[ωB97X-D3(BJ)] gaseous AcOEt⁻, doublet, in loosely held pieces, anion of: ethyl acetate (remark: the ion is at best metastable): zero-point energy E_ZP = 2.967 eV
[ωB97M-V//ωB97X-D3(BJ)] gas-phase reaction e + RuCl2Br → RuClBr + Cl⁺ + 2e (remark: not checked against measurements): 0 K thermochemical threshold energy = 15.36 eV
[r2SCAN+rVV10] α-quartz SiO2(0001) with 9.7 geminal silanols per nm², etch step (*O)2Si(OH)2 + HF(g) + NH3(g) → (*O)SiF(OH)2 + *OH + NH3(g) (HF breaking the Si-O back bond, with NH3 as the proton's relay), 1.44 nm² cell (remark: this method missed its lab check on barriers; a lower path may exist): forward activation barrier starting from the adsorbed reactant = 1.26 eV, energy of the transition state relative to the isolated reactants = 0.01 eV, reverse reaction barrier with an intermediate as the initial state = 0.71 eV
[HSE06] a-ZrO2/a-Al2O3 interface with a nearby oxygen vacancy, layer: amorphous ZrO2, distance from interface 1: 4.2 Å, bonded atoms: 3 Zr (remark: one site in one model): integrated spin density in charge state +2 = 0.00 μB, minimum Zr–Zr distance across the vacancy (q = +2) = 3.61 angstrom